DFT results

Crystal & Symmetry & System & Theory & Remark & Ionization potential [eV] & observed \\
\hline
Cu$_{2}$GeSe$_{3}$(010) surface & #9 & 11.9 Å thick film & r²SCAN+rVV10 & - & 4.92 & - \\
AlBN$_{2}$ & - & (11-20) film, ~9 Å slab cut parallel to {110} of the cubic parent structure, with As occupying the outermost N sites & PBE+D3(BJ) & - & 5.01 & - \\
rutile-type ZrO$_{2}$(100) surface & - & 9.7 Å thick film & HSE & - & 8.58 & - \\
Si$_{2}$CGe(11$\bar{2}$0) surface & #156 & 3.4 Å thick film & LDA & - & 5.07 & - \\
RbKCu2O4 & Amm2 & (010) surface, 4.7 Å film & PW91 & - & 3.00 & - \\
corundum-type In2O3 & R-3c & (0001) surface, 12.1 Å film & GGA-PBEsol & - & 6.40 & In2O3 (Ia-3): ionisation energy 8.15 eV \\
1T-Sc$_{2}$CCl$_{2}$ & - & sheet, 1 layer thick & LDA & - & 6.03 & - \\
InGa3Se4 & - & sheet & r²SCAN & doubtful & 6.03 & - \\
PtSeTe & #156 & sheet, 1 layer thick & optB88-vdW & doubtful & 5.78 & - \\
SnBeS2 & Cm & sheet, 3 layers & LDA & doubtful & 6.21 & - \\
ordered Sn$_{0.5}$Si$_{0.5}$O$_{2}$(100) surface & #113 & 6.7 Å thick film & PBEsol+D3(BJ) & - & 7.72 & - \\
In$_{2}$AlNAs$_{2}$(100) surface & #44 & 5.8 Å thick film & GGA-PBE & - & 4.73 & - \\